Calculated properties

1. La2Ni2Cu3 [C2/m]: r2SCAN 450 nm reflectance 53 %, 550 nm reflectance 57 %, 633 nm reflectance 59 %, 650 nm reflectance 59 %
2. monoclinic scandium orthovanadate (ScVO4) [#13]: r2SCAN formation enthalpy -3.08 eV/atom
3. trigonal Sr3Ti2NbO9 [#164]: r2SCAN+U C11 330 GPa, C12 110 GPa, C13 118 GPa, C33 322 GPa, C44 118 GPa, C14 -10.7 GPa
4. C22H8I2O2 [P21/c]: r2SCAN+rVV10 average volume of carbon atoms by Bader partitioning 9.7 Å^3, average volume of hydrogen atoms by Bader partitioning 6.0 Å^3, average volume of oxygen atoms by Bader partitioning 17.4 Å^3, average volume of iodine atoms by Bader partitioning 42.6 Å^3
5. triclinic Mn5Nb(PO4)6 [#1]: r2SCAN+U O 2p PDOS per atom integrated over occupied states 5.1, occupied O 2p band centre relative to the VBM -3.88 eV
6. tetragonal TaCo4Al5 [#123]: r2SCAN volume scaling exponent of the magnetic moment 3.79, inverse volume compressibility 175 GPa
7. monoclinic Ba2SiTe2S2 [#11]: r2SCAN+rVV10 shifted to the HSE06 gap refractive index at 589 nm for light polarized along b 2.46, refractive index at 589 nm nearly normal to the bc plane 2.51, principal index of refraction at λ = 589 nm with vibration direction 3° from c 2.69
8. BaEu [P4/nmm]: r2SCAN ρλ product along the least favorable axis 480 ×10⁻¹⁶ Ω m²
9. triclinic BaAg2GeSe3S [#1]: r2SCAN+rVV10 me* 0.43 mₑ
10. hexagonal Ti3Ir2Ge3 [#189]: r2SCAN ħω_p (intraband, unscreened) 3.46 eV, lowest bare plasma energy over all polarisations 2.35 eV, lowest plasmon frequency 19.85 eV, percentage of solar radiation absorbed by an opaque slab 46 %, T_vis of a 10 nm film 15 %, width of the photon-energy range with hyperbolic dispersion 0.01 eV
11. tetragonal La2CuBi4 [#115]: r2SCAN+rVV10 average volume per atom 29.5 A^3/atom
12. monoclinic Sr3Ge2P4 [#14]: r2SCAN+rVV10 C46 10.5 GPa
13. tetragonal La2Ir3CuSi4 [#115]: r2SCAN wavelength of the reflectance dip 410 nm, reflectivity at the bottom of the spectral dip 34 %
14. Ga2Sn2Bi [P4/mbm]: r2SCAN+rVV10 Sn 5p PDOS per atom integrated over occupied states 2.4, occupied Sn 5p band center relative to the Fermi level -3.52 eV, Bi 6s PDOS per atom integrated over occupied states 1.9, occupied Bi 6s band center relative to the Fermi level -10.73 eV, Bi 6p PDOS per atom integrated over occupied states 3.0, occupied Bi 6p band center relative to the Fermi level -2.63 eV
15. tetragonal Sc4RuGa3 [#123]: r2SCAN (remark: metallic, and in good metals electrons carry most of the heat) κe (Wiedemann–Franz, 300 K) 34 W/(m·K), Pugh's ratio B/G 1.76, longitudinal elastic wave velocity (vl) 5.53 km s⁻¹, transverse speed of sound 3.14 km s⁻¹, Debye-averaged speed of sound 3.50 km s⁻¹, characteristic Debye temperature Θ 396 K, minimum lattice contribution to the thermal conductivity 0.95 W/(m·K)
16. tetragonal HfZrAg2 [#99]: r2SCAN formation enthalpy -0.12 eV/atom